First-principles data

BaCu3O4 (Cmmm) (+4.5% uniaxial strain along [001], other dimensions held) was studied in PBEsol+DMFT, where its largest long-lived d-shell local moment in the paramagnetic state equals 0.454 μB, its largest unscreened (instantaneous) d-shell local moment equals 0.911 μB and its effective mass enhancement equals 3.158.

Within PBEsol+DMFT, LaNi2Ga2 (I4/mmm) is found to have a largest long-lived d-shell local moment in the paramagnetic state of 0.094 μB, a largest unscreened (instantaneous) d-shell local moment of 1.012 μB and an effective mass enhancement of 1.199.

Within PBEsol+DMFT, orthorhombic Mn2PtB2 (Cmmm) is found to have a largest long-lived d-shell local moment in the paramagnetic state of 2.607 μB and a largest unscreened (instantaneous) d-shell local moment of 3.043 μB.

Within PBEsol+DMFT, 3R-molybdenum diselenide is found to have a largest long-lived d-shell local moment in the paramagnetic state of 0.000 μB and a largest unscreened (instantaneous) d-shell local moment of 1.756 μB.